Computed values

One Xe atom in low-density SiO$_{2}$ glass was studied in r2SCAN on r2SCAN+rVV10 geometries (remark: not checked against measurements; the glass is a bond-switching model), where its dissolution energy at the most favourable site (referenced to the free gas, negative for binding, 5-cell median) equals -0.10 eV.